Within PBEsol, hexagonal CaRbAt₃ (P6₃/mmc, no. 194) is found to have a directionally averaged hole effective mass (harmonic mean) of 0.766 m_e, a C11 of 22.28 GPa, a C12 of 8.79 GPa, a C13 of 4.69 GPa and a C33 of 19.39 GPa.

Within r2SCANh, tetragonal CuSrTeF (P4/nmm, no. 129) (-2.4% uniaxial strain along [100]) is found to have a calculated minimum vertical band gap of 2.462 eV.